Calculated properties

[HSE06] tetragonal ZrO2:Y,V (P42/nmc, 6.25% Y and 6.25% V relative to all cations), no applied stress, one SQS realization with cell contents Zr28Y2V2O64 (remark: not checked against measurements; the tetragonal cell is distorted, and is tetragonal only on average): mean optical permittivity = 4.71
[r²SCAN+rVV10] hydroxylated α-Al2O3(0001), with 15.3 bridging OH per nm², reaction O-GaMe2* + H2O → O-GaMe(OH)* + CH4 (co-reactant's ligand exchange; following O-H* + GaMe3 → O-GaMe2* + CH4; the grafted Ga is bonded to one O and one OH of the surface), calculated in a cell of 1.37 square nanometers (remark: this method missed its lab check on barriers): activation barrier (from the adsorbed state) = 1.14 eV, transition-state energy (relative to the separated reactants) = 0.36 eV, reverse barrier (from the adsorbed products) = 1.42 eV
[PBEsol on r²SCAN geometries] Ni3Si in Pm-3m, Ca migration by the vacancy mechanism, on Ni's site, paired with a vacancy of Ni (remark: the same calculation in r2SCAN missed its lab check): activation energy of diffusion at a fixed vacancy concentration = 0.66 eV
[r²SCAN with half a core hole] amorphous In-Ga-Zn-O (In:Ga:Zn = 1:4:1), O atom (neighbours Ga at 1.80 Å (which has 4 O), Ga at 1.85 Å (4 O), In at 2.31 Å (6 O)), pristine, quenched model 6, 1 eV broadening, energies calibrated against the measured ZnO peak (remark: such values missed their lab check; a learned potential made the glass): onset of the O K-edge absorption (where the cross-section reaches 0.25 Mb) = 532.49 eV, centroid of the O K-edge absorption (over 528 to 548 eV) = 538.95 eV, peak energy of the O K-edge absorption (1st of 4 peaks) = 534.4 eV, peak energy of the O K-edge absorption (2nd of 4 peaks) = 535.9 eV, peak energy of the O K-edge absorption (3rd of 4 peaks) = 537.9 eV, peak energy of the O K-edge absorption (4th of 4 peaks) = 542.4 eV
[DD-r²SCAN] monoclinic HfO2 in P21/c, N on O's site next to N on O's site, on the O site with 3 Hf neighbours at a mean 2.08 Å and the O site with 3 Hf neighbours at a mean 2.08 Å, net spin 1 μB at charge +1 and 0 μB at charge 0 (remark: it has rearranged away from the named sites; one charge is never the lowest (negative U); such barriers missed their lab check, and real ones can be far lower): classical capture barrier from the configuration-coordinate curves (electron capture at charge +1) = 1.72 eV, Marcus capture barrier (electron capture at charge +1) = 0.52 eV
[r2SCAN] ordered Hf0.5Zr0.5O2 in Pc, (Ga_Hf + Ga_Hf) complex, defect with net charge -2 in the polar orthorhombic polymorph, (001) planes occupied alternately by hafnium and zirconium (remark: such values missed their lab check, which had only other elements): initial-state Zr 3d binding-energy shift from the perfect crystal (one atom 3.3 Å from the defect's centre) = -0.59 eV, initial-state Hf 4f binding-energy shift from the perfect crystal (one atom 4.3 Å from the defect's centre) = -0.53 eV, initial-state Zr 3d binding-energy shift from the perfect crystal (one atom 5.3 Å from the defect's centre) = -0.49 eV
[r²SCAN+rVV10] Al-substituted polar orthorhombic HfO2 with Al on 12.5% of cation sites and 3.12% of the O sites vacant to compensate it, coherent with the (111) plane of the polar phase at 0% biaxial strain, in its own most stable orientation, one SQS supercell (Hf28Al4O62) (remark: not checked against measurements; a more distorted form of the stress-free polar phase is lower): energy relative to the polar Pca21 film = 0.0 meV per formula unit
[r2SCAN] amorphous Ga-Zn-O with Ga:Zn = 1:1, O atom (bonded to 2 Ga and 1 Zn; 2.67 Å from the defect) (the higher in shift of 2 such) at an O vacancy (charge 0; the missing O was bonded to 3 Ga; nearest metals Ga at 1.6 Å, Ga at 1.7 Å, Ga at 2.4 Å, Zn at 3.0 Å and Zn at 3.4 Å) (remark: not checked against measurements; a learned potential made the glass; with the core hole its sign may differ): initial-state O 1s binding-energy shift (relative to its element's mean in the defect-free film) = 0.30 eV, initial-state O 1s binding-energy shift (relative to the same atom without the defect) = 0.45 eV
[transition-state theory on r²SCAN+rVV10] a-SiC:H with 42 at.% H (modeled as Si40C44H60), reaction Si-CH3 + H2S → Si-SH + CH4 of one molecule with one Si-CH3 bond, at one typical 1.89 Å bond of the attacked SiC4 unit, leaving-group C attached to 3 H and 1 Si, its other bonds at 111°, 111° and 112° to this one (remark: not checked against measurements; the glass is a bond-switching model; no tunnelling or back reaction): log10 of the prefactor in s⁻¹ (including the zero-point term, 900 °C) = 13.2
[r²SCAN on HSE06 geometries] wurtzite GaN in P63mc, Li on Ga's site next to O on N's site, charge 0, spin 1/2, about Cs symmetry, nucleus: N with 4 Ga at 1.95 to 1.96 Å, 2.99 Å from the atom with the most spin, mean of 2 alike: quadrupole coupling eQVzz/h of ¹⁴N = 0.26 MHz, net spin on the atom (in its Voronoi cell) = 0.050 electrons
[r²SCAN-D4/SMD//B3LYP-D4 with 12 explicit outer waters] the aqueous equilibrium [SnCl(H2O)3]⁺ + Cl⁻ ⇌ [SnCl2(H2O)] + 2 H2O (remark: the same calculation in ωB97M-V/SMD missed its lab check; the method's mean absolute error on like measurements is 2.9 log units): log10 of the binding constant at 25 °C = 0.9
[r²SCAN with half a core hole] amorphous In-Ga-Zn oxide (In:Ga:Zn = 3:1:2), O atom (of a hydroxyl; neighbours In at 2.12 Å (which has 5 O), In at 2.14 Å (5 O); H at 0.981 Å; 0.98 Å from the defect) at interstitial H (charge +1; as a hydroxyl; nearest metals In at 2.6 Å, In at 2.7 Å, In at 2.7 Å, Zn at 2.9 Å and Ga at 3.0 Å) (remark: such values missed their lab check; a learned potential made the glass; the structure isn't a minimum in HSE06): shift of the onset of the O K-edge absorption (relative to the same atom without the defect) = 2.05 eV, shift of the centroid of the O K-edge absorption (relative to the same atom without the defect) = 1.74 eV
[r²SCAN+rVV10] OH-terminated α-cristobalite SiO2(101) with 4.9 single Si-OH groups per nm², band of the bend of OH bonded to Si (mixed with the bend of OH bonded to Ru and Si; the higher in wavenumber of 2 such; one mode per cell) at the reacting site after the step O-Ru(C5H5)* + H2O → O-Ru(OH)* + CpH (earlier: RuCp2 binds at O-H and loses Cp as CpH), cell covering 1.6 square nanometres (remark: the product may have lower forms): share of the named motion in the band = 34 %
[HSE06 on r²SCAN geometries] amorphous In-Ga-Zn-O (In:Ga:Zn = 2:1:1), Zn atom (bonded to 3 O; to 4 O without the defect; 1.57 Å from the defect) at an O vacancy with one H 3.1 Å away (charge -1; as H on metal; the missing O was bonded to 1 Ga and 2 Zn; the metals nearest to the vacant site are Zn at 1.6 Å, Ga at 1.6 Å, Zn at 2.2 Å, Zn at 2.6 Å and In at 3.3 Å) (remark: such values missed their lab check; a learned potential made the glass; the structure isn't a minimum in HSE06; it may ionize in a larger cell; metals trap two of the electrons, and in HSE06 such forms are almost never as stable as charge +1): quadrupole coupling C_Q of ⁶⁷Zn = 30.8 MHz
[r2SCAN] amorphous In-Ga-Zn-O (In:Ga:Zn = 4:1:1), O atom (bonded to 2 In and 1 Ga; 3.20 Å from the defect) at an O vacancy (charge 0; the missing O was bonded to 3 In; nearest metals In at 1.7 Å, In at 2.1 Å, In at 2.5 Å, In at 3.1 Å and In at 3.1 Å) (remark: not checked against measurements; a learned potential made the glass; it may ionize in a larger cell; with the core hole its sign may differ): initial-state O 1s binding-energy shift (relative to its element's mean in the defect-free film) = 0.16 eV, initial-state O 1s binding-energy shift (relative to the same atom without the defect) = 0.08 eV
[r²SCAN+rVV10] 2H-molybdenum ditelluride in P63/mmc, Ba_Mo defect (remark: this charge state isn't settled): distance from the Ba atom to its nearest neighbour, Te (charge 0) = 3.09 Å, displacement of the Ba atom from the lattice site (charge 0) = 0.09 Å, distance from the Ba atom to its nearest neighbour, Te (charge -2) = 3.09 Å, displacement of the Ba atom from the lattice site (charge -2) = 0.04 Å, distance from the Ba atom to its nearest neighbour, Te (charge -3) = 3.08 Å, displacement of the Ba atom from the lattice site (charge -3) = 0.04 Å
[HISS] 4H-silicon carbide, (F_i + Mg_Si) complex, at the h site of Si, total magnetic moment 0 μ_B for q = -1 and 1 μ_B for q = -2, metastable configuration for q = -1 (remark: one charge is never the lowest (negative U); this method missed its lab check): transition level above valence band (-1/-2) = 2.49 eV, transition level below conduction band (-1/-2) = 1.19 eV
[PBEsol with a finer k-mesh on r²SCAN+rVV10 geometries] a shorted capacitor of wurtzite Al0.67Sc0.33N (0001) between Pt(111) electrodes, 8 cation planes thick, ordered alloy with zigzag chains of the rarer cation, fcc Pt strained to fit the film, abrupt single-domain model, polarized from bottom to top, with one N vacancy in the layer of cation plane 3 from the bottom, one per 55 Å², neutral cell (remark: not checked against measurements): vacancy formation energy (relative to N2 at 0 K, uncorrected) = 3.52 eV
[PBEsol] Ru (ruthenium metal) in Fm-3m, [111] tensile test at a constant confining pressure of 8 GPa, other stresses relaxed, stress and strain measured from the hydrostatically compressed state: true tensile stress (at 1% tensile strain) = 6.63 GPa, true tensile stress (at 2.5% tensile strain) = 15.9 GPa
[r²SCAN+rVV10 with HSE06 band edges] BiSbTe3 in P2/m, S_Te defect, ordered-alloy host, defect on the 2n position with 1 Sb and 2 Bi neighbours (mean distance 3.04 Å), pure elements as chemical-potential references, Δμ = 0 (remark: an unsure finite-size correction; not checked against measurements): formation energy with Fermi level in mid gap = 0.00 eV, most stable charge with Fermi level in mid gap = 0.00 e
[DD-PBE0 on HSE06 geometries] BN in F-43m, C on N's site next to a vacancy of N, charge -1, spin 1/2, about Cs symmetry, nucleus: B with 4 N at 1.55 to 1.57 Å, 4.5 Å from the atom with the most spin: isotropic ¹¹B hyperfine coupling a = 7.55 MHz, axial ¹¹B hyperfine coupling b (A∥ = a + 2b) = 0.85 MHz, quadrupole coupling eQVzz/h of ¹¹B = -0.24 MHz, net spin on the atom (in its Voronoi cell) = 0.006 electrons
[LAK on r²SCAN geometries] amorphous In-Ga-Zn-O (In:Ga:Zn = 3:2:1), O atom (bonded to 3 In at 2.09 to 2.14 Å), quenched structure 4, no defects (remark: such values missed their lab check; a learned potential made the glass): quadrupole coupling C_Q of ¹⁷O = 4.45 MHz
[r²SCAN ΔSCF on r²SCAN+rVV10 geometries] hydroxylated anatase TiO2(001), with 4.7 terminal OH per nm², N atom (bonded to H, N and C) of intact adsorbed benzotriazole, coverage 0.78 per nm² (remark: not checked against measurements; the real surface's full reconstruction is left out): core-level N 1s binding-energy shift (relative to N bonded to H, C and N in gaseous benzotriazole) = -0.15 eV, initial-state part of the N 1s shift (relative to N bonded to H, C and N in gaseous benzotriazole) = 1.18 eV, final-state (screening) part of the N 1s shift (relative to N bonded to H, C and N in gaseous benzotriazole) = -1.33 eV
[PBEsol ΔSCF on r²SCAN+rVV10 geometries] Ir(111), with a quarter layer of O in fcc hollows (2×2), C atom (bonded to 3 C and Ir) of intact adsorbed (1,5-cyclooctadiene)(ethylcyclopentadienyl)iridium, coverage 0.98 per nm² (remark: not checked against measurements): core-level C 1s binding-energy shift (relative to C bonded to 3 C and Ir in gaseous Ir(EtCp)(cod), after adding the adsorbate-free surface's work function) = 0.55 eV
[HSE06] alpha-quartz germanium oxide in P3121, (F_O + Al_Ge) complex, charge +1, spin 1/2, about C1 symmetry, nucleus: Ge with 4 O at 1.73 to 1.74 Å, 3.54 Å from the atom with the most spin (remark: HSE06, which gave the structure, may spread the hole too far): quadrupole coupling eQVzz/h of ⁷³Ge = -7.67 MHz, field-gradient asymmetry η = 0.57, net spin on the atom (in its Voronoi cell) = -0.001 electrons, net p spin on the atom (in its PAW sphere) = -0.001 electrons
[r2SCAN] substitutional hydrogen on an oxygen site, H_O, in amorphous indium tin zinc oxide (In:Sn:Zn = 4:1:1), charge +1, with H bonded to In at 1.83 Å, Zn at 2.19 Å, In at 2.21 Å, and 2.49 Å from the nearest O (remark: a learned potential made the glass; this method's wavenumbers just missed their lab check): highest harmonic wavenumber of H = 1440 cm-1, Bader charge of H = -0.44 e
[HSE06 on r²SCAN geometries] amorphous In-Ga-Zn oxide (In:Ga:Zn = 5:1:6), O atom (bonded to 2 In and 2 Ga; 3.59 Å from the defect) at interstitial H (charge -1; as a hydroxyl; nearest metals In at 2.7 Å, Zn at 2.7 Å, Ga at 2.8 Å, Zn at 2.8 Å and Zn at 3.3 Å) (remark: such values missed their lab check; a learned potential made the glass; it may ionize in a larger cell; metals trap two of the electrons, and in HSE06 such forms are almost never as stable as charge +1): quadrupole coupling C_Q of ¹⁷O = 3.23 MHz
[PBEsol] Mo (molybdenum) in Im-3m, interstitial helium atom at a ⟨100⟩-type edge dislocation, b = ⟨100⟩, line direction ⟨011⟩, slip plane (011), defect spacing of 8.9 Å along the line: distance from He to its nearest atom (at the core) = 1.82 Å, Löwdin charge of He (at the core) = 0.16 e, distance of its best site from the core's centre = 0.9 Å, excess Voronoi volume of its best site in the clean core = 13.5 %
[r²SCAN+rVV10] CuInP2S6-type monolayer of AgBiP2Se6 at the transition state of uniform polarization reversal, the polar form is taken with its dipole pointing up, doped by two symmetric gates, carriers at 300 K, atoms held fixed (remark: not checked against measurements): electronic free energy relative to its polar form with 10×10¹³ holes per cm² = -10.47 meV per 10-atom cell, electronic free energy relative to its polar form with 3×10¹³ holes per cm² = -2.27 meV per 10-atom cell, electronic free energy relative to its polar form with 1×10¹³ holes per cm² = -0.01 meV per 10-atom cell, electronic free energy relative to its polar form with no carriers = 1.1 meV per 10-atom cell, electronic free energy relative to its polar form with 1×10¹³ electrons per cm² = 0.94 meV per 10-atom cell, electronic free energy relative to its polar form with 3×10¹³ electrons per cm² = 0.65 meV per 10-atom cell
[HSE06 ΔSCF on r²SCAN geometries] amorphous In-Zn-O with In:Zn = 1:5, Zn atom (with a share of the trapped electrons; neighbours O at 1.92 and 1.98 Å; nearest metal Zn at 2.49 Å; 3.0 Å from the defect) at interstitial H (charge -1; as a hydroxyl; nearest metals Zn at 2.4 Å, Zn at 2.4 Å, Zn at 2.4 Å, Zn at 2.6 Å and Zn at 2.7 Å) (remark: not checked against measurements; a learned potential made the glass; metals trap two of the electrons, and in HSE06 such forms are almost never as stable as charge +1; includes a lasting rearrangement of the glass; without the cell's charged background, about 0.2 eV higher per unit of positive charge): core-level Zn 2p binding-energy shift (relative to its element's mean in the defect-free film) = 0.73 eV
[PBEsol ΔSCF on r²SCAN+rVV10 geometries] Si0.5Ge0.5(100)-(2×1), with one Cl on each dimer atom, Ru atom (in O3Ru; bonded to 3 O, and to Ge of the surface) of reacted RuO4 (split into O2Ru (on Ge and Si), O (on Ge and Si) and O (on Si)), coverage 0.82 per nm² (remark: not checked against measurements; one random arrangement of the alloy; other products may be lower; less sure, as electrons probably drifted into a level that the hole pulls down; less sure for a transition metal in a compound): core-level Ru 3d5/2 binding-energy shift (relative to Ru bonded to 4 O in gaseous RuO4) = -7.91 eV
[r2SCAN] amorphous indium tin zinc oxide (In:Sn:Zn = 3:1:2 in atomic ratio) with interstitial hydrogen, +1 charge, hydroxyl H on an O linked to Sn at 2.05 Å and Zn at 2.11, 2.12 Å, next O at 1.63 Å from H (remark: a learned potential made the glass; this method's wavenumbers just missed their lab check): harmonic O-H stretch wavenumber = 2911 cm-1, O-H bond length = 1.006 Å, Bader charge of H = 0.62 e